First-principles data

## triclinic Ca1 F6 Sn2 in P-1, indium on the tin site, site 2i at 0.49 0.24 0.13
DD-RSH-CAM results
transition level above valence band (+1/0): 2.54 eV
transition level below conduction band (+1/0): 3.12 eV
transition level above valence band (0/-1): 2.76 eV
transition level below conduction band (0/-1): 2.90 eV

## cubic yttrium sesquioxide, zirconium–vacancy defect pair (Zr<sub>Y</sub>–V<sub>Y</sub>)
PBE0 results
remark: at or just beyond a band edge in HSE06
transition level above valence band (-2/-3): 6.20 eV
transition level below conduction band (-2/-3): 0.18 eV

## monoclinic Cs3 Dy1 S6 Tb2 in C2/m, zirconium on the terbium site
r2SCAN+rVV10 with HSE06 band edges results
remark: further charges may be stable; 4f levels left out
transition level above valence band (+1/0): 2.50 eV
transition level below conduction band (+1/0): 0.49 eV

## Sc2TeO6 in P42/mnm, Te vacancy
r2SCAN with HSE06 band edges results
transition level above valence band (+4/+3): 0.33 eV
transition level below conduction band (+4/+3): 4.02 eV
transition level above valence band (+3/+2): 1.25 eV
transition level below conduction band (+3/+2): 3.10 eV
transition level above valence band (+2/+1): 1.27 eV
transition level below conduction band (+2/+1): 3.08 eV

## trigonal ordered W<sub>0.5</sub>Mo<sub>0.5</sub>S<sub>2</sub> in P-3m1, tungsten vacancy
r2SCAN+rVV10 with HSE06 band edges results
transition level above valence band (0/-1): 0.40 eV
transition level below conduction band (0/-1): 0.95 eV
transition level above valence band (-1/-2): 0.70 eV
transition level below conduction band (-1/-2): 0.65 eV

## zircon-type hafnium(IV) silicate, boron–silicon defect pair (B<sub>Si</sub>–Si<sub>Hf</sub>)
PBE0 results
transition level above valence band (0/-1): 1.91 eV
transition level above valence band (-1/-2): 6.22 eV
transition level above valence band (-2/-3): 6.63 eV

## monoclinic dibismuth tetroxide in C2/c, interstitial hydrogen
r2SCAN with HSE06 band edges results
remark: further charges may be stable
transition level above valence band (+1/-1): 2.23 eV
transition level below conduction band (+1/-1): 0.12 eV

## monoclinic C<sub>11</sub>H<sub>10</sub>O<sub>3</sub> in P2<sub>1</sub>, chlorine on the oxygen site, site 2a at 0.13 0.5 0.02
HSE06 hybrid DFT results
transition level above valence band (+1/0): 0.44 eV
transition level below conduction band (+1/0): 2.20 eV
transition level above valence band (0/-1): 2.64 eV
transition level below conduction band (0/-1): 0.00 eV